Simulation summary

1. gas-phase reaction Pd(iPr-amd)2 + H2O → Pd(OH)(iPr-amd) + HiPr-amd, iPr-amd: N,N'-diisopropylacetamidinato: r2SCAN-D4//PBE0-D3(BJ) (remark: not checked against measurements) enthalpy of reaction at 298 K 99.6 kJ/mol
2. gas-phase reaction Cu(dmap)2 → Cu(dmap) + dmap, dmap: 1-dimethylamino-2-propoxide: RPBE//PBE0-D3(BJ) (remark: not checked against measurements) enthalpy of reaction at 298 K 244.9 kJ/mol
3. gas-phase reaction B(nPr)3 → BH(nPr)2 + propene: ωB97M(2)//PBE0-D3(BJ) (remark: not checked against measurements) enthalpy of reaction at 298 K 123.6 kJ/mol
4. the gas-phase reaction Rh(C2H4)2Cp → Rh(C2H4)Cp + C2H4: CCSD(T)//PBE0-D3(BJ) (remark: not checked against measurements) enthalpy of reaction at 298 K 173.2 kJ/mol
5. gas-phase silylation Ru(C2H5)Cp(CO)2 + SiHCl3 → Ru(SiCl3)Cp(CO)2 + C2H6: r2SCAN-D4//ωB97X-D3(BJ) (remark: not checked against measurements) ΔH_rxn at 298 K -155.0 kJ/mol
6. gas-phase reaction IrF4 → IrF3 + F: r2SCAN+rVV10//PBE0-D3(BJ) (remark: not checked against measurements) enthalpy of reaction at 298 K 425.0 kJ/mol
7. gas-phase reaction MoO2(iPr-amd)2 + NH3 → MoO2(NH2)(iPr-amd) + HiPr-amd, iPr-amd: N,N'-diisopropylacetamidinato: ωB97M(2)//PBE0-D3(BJ) (remark: not checked against measurements) enthalpy of reaction at 298 K 71.8 kJ/mol
8. the gas-phase reaction Hf(OMe)4 → HfH(OMe)3 + HCHO: PBE0-D3(BJ) (remark: not checked against measurements) enthalpy of reaction at 298 K 252.3 kJ/mol, ΔS of reaction at T = 298 K and p = 1 bar 158 J/(mol K)
9. the gas-phase ligand exchange RhCl(PF3)2 + SiH2Cl2 → RhH(PF3)2 + SiHCl3: PW6B95-D3(BJ)//ωB97X-D3(BJ) (remark: not checked against measurements) ΔH_rxn at 298 K 2.6 kJ/mol
10. the gas-phase reaction HCl + Si(OH)3(Si(OH)3) → SiH(OH)3 + SiCl(OH)3, second reactant: a molecular model of an oxygen vacancy, which is an Si-Si bond; surface modeled: silica: ωB97M-V//ωB97X-D3(BJ) (remark: not checked against measurements) ΔH_rxn at 298 K -124.9 kJ/mol, molar Gibbs energy change on reaction at 100 °C and a pressure of 1 bar -138.7 kJ/mol, molar Gibbs energy change on reaction at 200 °C and a pressure of 1 bar -142.9 kJ/mol, molar Gibbs energy change on reaction at 300 °C and a pressure of 1 bar -146.9 kJ/mol, molar Gibbs energy change on reaction at 400 °C and a pressure of 1 bar -151.0 kJ/mol
11. gas-phase reaction WBr5 + SiH4 → WHBr4 + SiH3Br: CCSD(T)//PBE0-D3(BJ) (remark: not checked against measurements; spin-orbit coupling is treated only roughly) enthalpy of reaction at 298 K 5.8 kJ/mol
12. bimolecular oxidative-addition reaction between Ni(CO)3(g) and HI(g) producing NiHI(CO)3(g): PBE0-D3(BJ)//ωB97X-D3(BJ) (remark: the same calculation in ωB97M-V missed its lab check on transition metals' reaction enthalpies; the path may end in a higher isomer of the product) ΔH_rxn at 298 K -21.0 kJ/mol
13. gas-phase reaction Sb(OEt)3 + NH3 → Sb(NH2)(OEt)2 + EtOH: ωB97M(2)//PBE0-D3(BJ) (remark: not checked against measurements) enthalpy of reaction at 298 K 36.4 kJ/mol
14. gas-phase reaction TeH(NEtMe) → Te + HNEtMe: ωB97M(2)//PBE0-D3(BJ) (remark: not checked against measurements; spin-orbit coupling is treated only roughly) enthalpy of reaction at 298 K 57.7 kJ/mol
15. the gas-phase reaction SiF(CH3)3 → SiF(CH3)2 + CH3: rev-vdW-DF2//PBE0-D3(BJ) (remark: not checked against measurements) enthalpy of reaction at 298 K 378.1 kJ/mol
16. the gas-phase reaction H2O + Si(NH2)(OSiH3)3 → NH3 + Si(OH)(OSiH3)3, second reactant: a molecular model of an amino group on oxide; surface modeled: silicon oxynitride: PBE0-D3(BJ)//ωB97X-D3(BJ) (remark: not checked against measurements) ΔH_rxn at 298 K -39.9 kJ/mol
17. gas-phase reaction PtCl2(CO)2 → PtCl2(CO) + CO: RPBE//PBE0-D3(BJ) (remark: not checked against measurements) enthalpy of reaction at 298 K 145.6 kJ/mol
18. the gas-phase reaction Si2H6 → SiH3SiH + H2: PBE0-D3(BJ) (remark: not checked against measurements) enthalpy of reaction at 298 K 245.8 kJ/mol, molar reaction entropy at 298 K, 1 bar 142 J/(mol K)
19. gas-phase reaction CoCl2(tmeda) + HF → CoFCl(tmeda) + HCl, tmeda: tetramethylethylenediamine: CCSD(T)//PBE0-D3(BJ) (remark: not checked against measurements) enthalpy of reaction at 298 K 49.4 kJ/mol
20. gas-phase reaction ZrCp2Cl2 → ZrCpCl2 + Cp: rev-vdW-DF2//PBE0-D3(BJ) (remark: not checked against measurements) enthalpy of reaction at 298 K 360.0 kJ/mol
21. the gas-phase oxidative addition IrH(CO)3 + H2 → IrH3(CO)3: ωB97M-V//ωB97X-D3(BJ) (remark: this method missed its lab check on transition metals' reaction enthalpies) ΔH_rxn at 298 K -92.0 kJ/mol, molar Gibbs energy change on reaction at 100 °C and a pressure of 1 bar -42.5 kJ/mol, molar Gibbs energy change on reaction at 200 °C and a pressure of 1 bar -28.9 kJ/mol, molar Gibbs energy change on reaction at 300 °C and a pressure of 1 bar -15.2 kJ/mol, molar Gibbs energy change on reaction at 400 °C and a pressure of 1 bar -1.4 kJ/mol
22. gas-phase reaction AlH2(iPr-amd) → AlH(CH3CH(CH3)NC(CH2)NCH(CH3)CH3) + H2, iPr-amd: N,N'-diisopropylacetamidinate: RPBE//PBE0-D3(BJ) (remark: not checked against measurements) enthalpy of reaction at 298 K 143.5 kJ/mol
23. gas-phase addition reaction of MoO2F2 with SiH4 giving Mo(SiH3O)(OH)F2: PW6B95-D3(BJ)//ωB97X-D3(BJ) (remark: not checked against measurements) ΔH_rxn at 298 K -36.5 kJ/mol
24. gas-phase reaction Si(CH3)3(N(CH3)2) + B(OH)(OSiH3)2 → Si(CH3)3(OB(OSiH3)2) + HN(CH3)2, second reactant: a molecular model of boron's hydroxyl; surface modeled: silica: PBE0-D3(BJ)//ωB97X-D3(BJ) (remark: not checked against measurements) ΔH_rxn at 298 K -57.7 kJ/mol